Calculated properties

At the r²SCAN level, the recoil ejection of Al from the surface of bare Al(111) (kick along the outward normal to the Al atom, which has 9 Al-Al bonds to the surface and is outermost, 0.83 nm² cell at 0 K) shows a mean length of its Al-Al bonds to the surface (before the kick) of 2.83 Å, a q_Bader of the kicked Al (before the kick) of 0.01 e and a mean Bader charge ⟨q_Al⟩ of its bonding partners before the recoil of 0.00 e.